Computed values

* Sc6SiTe4S (space group C2/m): HSE06 theoretical VBM–CBM gap 0.00 eV
* Ag2CuAl5 (space group Cmmm), -2.25% biaxial strain in the (010) plane, other dimensions held: PET-MAD-S 1.6 (machine-learned potential) total energy per atom referenced to zero strain 12.44 meV/atom, mean in-plane normal stress in the tension-positive convention -6.011 GPa
* Li2GeF6 (space group P321): PBEsol electron effective mass 0.83 m₀
* Cs3RhO4 (space group I4/mmm): PBEsol+SOC density of states within about 0.2 eV of the Fermi energy 0.532 states/eV per atom, max. atomic spin moment ms 0.883 μ_B, largest magnitude of the atomic orbital moment μL 0.001 μ_B
* CrIr7 (space group #225), +3% biaxial strain in the (111) plane: r²SCAN density of states within about 0.2 eV of the Fermi energy 0.836 states/eV per atom, spin polarization near the Fermi level 18.64 %, max. atomic spin moment ms 2.861 μ_B, μ_orb of the most magnetic element 0.061 μ_B, total energy per atom referenced to zero strain 55.23 meV/atom, mean in-plane normal stress in the tension-positive convention 19.29 GPa
* GaInS2 (space group #156): MACE-MPA-0+D3(BJ) (machine-learned potential) single-crystal elastic constant C44 10.22 GPa, ν (Hill average) 0.231
* BaO5Sr4 (space group #87): PBEsol isotropic shear modulus μ (Hill approximation) 53.43 GPa, E_VRH 133.6 GPa, single-crystal elastic constant C11 166.6 GPa, single-crystal elastic constant C12 53.36 GPa, single-crystal elastic constant C13 48.48 GPa
* C3Nb2Ta2Ti2 (space group #12), +0.75% biaxial strain in the (001) plane: LAK density of states within about 0.2 eV of the Fermi energy 0.437 states/eV per atom
* B3CHf2 (space group #44): PET-OMat-S (machine-learned potential) volume per atom 9.6 A^3/atom
* RuSi2 (space group #58), on the lattice of CoSi2: LDA density of states within about 0.4 eV of the Fermi energy 0.524 states/eV per atom
* HfRhSn (space group #62): PET-OMAD-S (machine-learned potential) isotropic shear modulus μ (Hill approximation) 42.40 GPa, E_VRH 114.6 GPa, ν (Hill average) 0.351, longitudinal sound velocity vl (polycrystalline) 3.955 km s⁻¹, polycrystalline transverse sound velocity 1.894 km s⁻¹, elastic Debye temperature θD 238.8 K
* NiAs-type CrTe: PBEsol density of states within about 0.2 eV of the Fermi energy 0.722 states/eV per atom, mean Fermi velocity ⟨vF⟩ 3.748 10⁵ m/s, spin polarization near the Fermi level 42.93 %, max. atomic spin moment ms 3.226 μ_B, MAE (positive for easy axis) -0.057 meV/atom, uniaxial magnetocrystalline anisotropy constant Ku (positive for easy axis) -0.439 MJ/m³; vs lab value: ordered moment = 2.45 μB (NiAs type, for Cr), magnetic anisotropy constant = -0.15 MJ/m³ (hexagonal, 283 K, K1)
* AuCd-type IrMo: PBEsol+DMFT highest long-lived on-site d-electron moment in the paramagnetic (PM) phase 0.099 μ_B, max. d-shell μ_inst 1.764 μ_B, mass enhancement m*/m 1.074
* Ba3CrO9Ta2 (space group #164): r²SCAN volume per atom 13.3 A^3/atom
* AgK2Rb3Sb2 (space group #166): r²SCAN formation energy per atom -0.53 eV atom⁻¹
* MgSe2Te4Zn5 (space group #156): PET-OMat-S (machine-learned potential) lowest zone-centre optic mode frequency (negative when imaginary) 24.31 1/cm
* Hf3N6TaZr2 (space group #156): PET-OMAD-S (machine-learned potential) (remark: without LO-TO splitting) highest optical phonon frequency at Γ 645 1/cm
* Cd6O8Zr (space group #225), at 2 GPa: HSE06 cell parameter a 9.378 Å, D_calc 7.198 g/cc, average distance from each atom to its closest neighbor 2.232 Å, ⟨d⟩ from the Zr site to its 6 NNs 2.104 Å
* GeSeU (space group #139), +0.5% uniaxial strain along [001]: r²SCAN density of states within about 0.2 eV of the Fermi energy 1.361 states/eV per atom, spin polarization near the Fermi level 86.36 %, max. atomic spin moment ms 2.059 μ_B; vs lab value: unstrained GeSeU (UGeTe type, I4/mmm): ordered moment = 0.3 μB (for U)
* Ag2GaZr (space group #225): HSE06 (remark: doubtful: it includes the strain energy of another functional's geometry) formation energy per atom -0.11 eV atom⁻¹
* BiInSe6Zn3 (space group #146): HSE06 electron effective mass 0.24 m₀
* MgO5Zn4 (space group #71), +2% biaxial strain in the (001) plane: PBEsol volume per atom 9.9 A^3/atom
* SnS2, sheet: LDA hole effective mass mh* harmonically averaged over directions 0.429 m₀
* Ca2MoO5 (space group #5): r²SCAN formation energy per atom -2.84 eV atom⁻¹
* BiHf (space group #198): PET-OMAD-S (machine-learned potential) lowest zone-centre optic mode frequency (negative when imaginary) 62.62 1/cm
* C14H20MnN2S10 (space group P-1): optB88-vdW (remark: doubtful) electron effective mass 2.84 m₀
* BaZnMnO4 (space group Fmm2): PET-OMat-S (machine-learned potential) ω_max(Γ) of the simulation cell 646.0 1/cm
* HgZn5S5Se (space group P3m1), -2.4% uniaxial strain along [0001]: revTPSS lowest photon energy hν with α ≥ 10 μm⁻¹ 3.214 eV, reflectance at 589 nm 22.08 %, 589 nm refractive index 2.762, optical constant k at λ = 589 nm 0.161, 193 nm refractive index 2.430, optical constant k at λ = 193 nm 1.839
* TaW3Ir2 (space group Cmmm): PBEsol (remark: doubtful: it relaxed to a cell whose proportions differ from the given one's by over 8%) volume per atom 15.5 A^3/atom
* Ga5In2P6Sb (space group #160), +0.75% biaxial strain in the (0001) plane: r²SCAN theoretical Eg^dir 0.259 eV
* AlCoPtZr (space group #216), on the lattice of TiCoPtAl: BLYP density of states within about 0.2 eV of the Fermi energy 0.846 states/eV per atom, mean Fermi velocity ⟨vF⟩ 2.888 10⁵ m/s, spin polarization near the Fermi level -21.65 %, max. atomic spin moment ms 0.956 μ_B
* PbAg2C2O6 (space group P-3): DSH theoretical VBM–CBM gap 5.61 eV